With HSE06, we obtain for the yttrium-zirconium pair (Y_Hf–Zr_Hf) in ferroelectric orthorhombic HfO₂ (charge +1, spin 1, about C1 symmetry, nucleus: O with 3 Hf at 2.13 to 2.27 Å and 1 O at 2.34 Å, with the most spin) (remark: the electron may be partly the host's own) a Fermi contact hyperfine coupling a_iso of ¹⁷O of -27.6 MHz, an axial component of the ¹⁷O hyperfine tensor, (A∥ − A_iso)/2 of -45.8 MHz, a ¹⁷O quadrupolar coupling constant CQ of -8.95 MHz, a ηQ of 0.05, a net unpaired spin inside the atomic Voronoi polyhedron of 0.586 electrons and a l = 0 projected spin population in the atom's PAW sphere of 0.011 electrons.